First-principles data

| Formula | Symmetry | Functional | 4d orbital population per Zr atom (occupied states) | E$_{F}$-referenced center of mass of the occupied Zr 4d partial DOS [eV] | 4d orbital population per Nb atom (occupied states) | E$_{F}$-referenced center of mass of the occupied Nb 4d partial DOS [eV] | 3d orbital population per Ni atom (occupied states) | E$_{F}$-referenced center of mass of the occupied Ni 3d partial DOS [eV] |
|---|---|---|---|---|---|---|---|---|
| ZrNbNiP | P2$_{1}$/m, No. 11 | DFT (r2SCAN) | 3.2 | -2.24 | 4.3 | -2.30 | 8.7 | -2.48 |